DFT results

Crystal, Case, Functional, Remark, Result
non-crystalline In-Zn oxide of metal composition In:Zn = 1:2, "Zn atom (bonded to 4 O at 1.94 to 2.01 Å) (the higher in coupling of 2 such), defect-free, melt-quenched sample 7", LAK on r2SCAN geometries, such values missed their lab check; a learned potential made the glass, ⁶⁷Zn quadrupolar coupling constant C_Q -15.3 MHz
"amorphous multicomponent oxide with In, Ga and Zn cations in a mole ratio of 1:1:4", "Zn atom (bonded to 4 O at 1.91 to 2.05 Å), defect-free, melt-quenched sample 5", r2SCAN with semicore states, such values missed their lab check; a learned potential made the glass, ⁶⁷Zn quadrupolar coupling constant C_Q -17.3 MHz
non-crystalline Ga-Zn oxide of metal composition Ga:Zn = 1:2, "Zn atom (bonded to 4 O; 3.97 Å from the defect) at interstitial H (charge -1; as H on metal; nearest metals Ga at 1.7 Å, Zn at 1.7 Å, Ga at 2.6 Å, Zn at 2.9 Å and Zn at 3.3 Å)", HSE06 on r2SCAN geometries, such values missed their lab check; a learned potential made the glass; usually not the lowest form at this charge, ⁶⁷Zn quadrupolar coupling constant C_Q 19.3 MHz
"amorphous multicomponent oxide with In, Ga and Zn cations in a mole ratio of 1:3:2", "Zn atom (bonded to 4 O; 3.83 Å from the defect) at an O vacancy holding two H (charge 0; as two H on metals; the missing O was bonded to 1 Ga and 3 Zn; nearest metals Zn at 1.7 Å, Zn at 2.0 Å, Ga at 2.3 Å, Zn at 2.9 Å and Ga at 3.2 Å)", DFT-r2SCAN, such values missed their lab check; a learned potential made the glass, ⁶⁷Zn quadrupolar coupling constant C_Q -15.2 MHz; quadrupolar asymmetry parameter η_Q 0.47